formula; space group; functional; result
TiVRh6; P4/mmm, No. 123; DFT-r2SCAN; "smallest rhodium–rhodium separation d_min 2.65 Å; shortest V–Rh distance 2.65 Å; shortest Ti–Rh distance 2.68 Å"
Lu2CuPo2O6(SO4)2; P-1, No. 2; r2SCAN+U; "shortest S–O distance 1.47 Å; shortest Cu–O distance 1.95 Å; shortest Po–O distance 1.99 Å; shortest Lu–O distance 2.18 Å"
CsCO2F; P2_1/m, No. 11; DFT-r2SCAN; "shortest C–O distance 1.22 Å; shortest C–F distance 1.48 Å; shortest Cs–O distance 3.08 Å"
Li2SrCu2Sb2; R-3m, No. 166; DFT-r2SCAN; "shortest Cu–Sb distance 2.58 Å; shortest Li–Cu distance 2.83 Å; shortest Sr–Sb distance 3.41 Å"
MgGa2F6; C2/c, No. 15; DFT-r2SCAN; "shortest Ga–F distance 1.89 Å; shortest Mg–F distance 1.91 Å"
Zr3WMn8; P1, No. 1; DFT-r2SCAN; "smallest manganese–manganese separation d_min 2.46 Å; shortest W–Mn distance 2.83 Å; shortest Zr–Mn distance 2.87 Å"
Ti2VTe4; Cm, No. 8; DFT-r2SCAN; "shortest Ti–Te distance 2.69 Å; shortest V–Te distance 2.75 Å"
C16H20N2O; C2, No. 5; r2SCAN+rVV10; "shortest H–N distance 1.01 Å; shortest C–H distance 1.08 Å; shortest C–O distance 1.24 Å; shortest C–N distance 1.34 Å; smallest carbon–carbon separation d_min 1.38 Å"
HgMnTeO6; P312, No. 149; r2SCAN+U; "shortest Mn–O distance 1.91 Å; shortest Te–O distance 1.93 Å; shortest Hg–O distance 2.37 Å"
TlSr2OsO6; P1, No. 1; DFT-r2SCAN; "shortest Os–O distance 1.79 Å; shortest Sr–O distance 2.42 Å; shortest Tl–O distance 2.47 Å"
MnPS4; P-1; r2SCAN+rVV10; "shortest P–S distance 2.04 Å; shortest Mn–S distance 2.33 Å"
Sn5SbTe4; I4/mmm; r2SCAN+rVV10; "shortest Sn–Sb distance 3.06 Å; shortest Sn–Te distance 3.13 Å"